First-principles data

| Crystal | Case | Functional | Remark | Log10 of an upper bound on the high-pressure rate constant in s⁻¹ (200 °C) | Log10 of an upper bound on the high-pressure rate constant in s⁻¹ (300 °C) | Log10 of an upper bound on the high-pressure rate constant in s⁻¹ (400 °C) |
|---|---|---|---|---|---|---|
| gas-phase reaction Ru(thd)2(CO)2 → Ru(thd)2(CO) + CO | thd: 2,2,6,6-tetramethyl-3,5-heptanedionato | a collision-limit estimate on r2SCAN-D4//PBE0-D3(BJ) | not checked against measurements | -4.4 | -0.5 | 2.2 |